Calculated properties

Compound	Symmetry	System	Theory	Remark	Result
tetragonal MgTe<sub>3</sub>	P-42<sub>1</sub>m, No. 113	-1% biaxial strain in the (001) plane	GGA-PBEsol	-	strain normal to the (001) plane 0.955 %
In3P2As	I-4m2	+1.6% biaxial strain in the (100) plane	GGA-PBEsol	-	calculated band gap 0.00 eV
orthorhombic Ge<sub>7</sub>Si	Pmm2, No. 25	+3% biaxial strain in the (100) plane, other dimensions held	DFT-LDA	-	lowest optical phonon at the zone centre (negative if imaginary) 78.52 cm⁻¹
Tl	P63/mmc	+1% biaxial strain in the (0001) plane, other dimensions held	GGA-PBE	doubtful: the k-mesh, or the interpolation on it, may be too coarse	mean distance to the nearest neighbour 3.489 Å; shortest distance from Tl to its first shell of neighbours 3.489 Å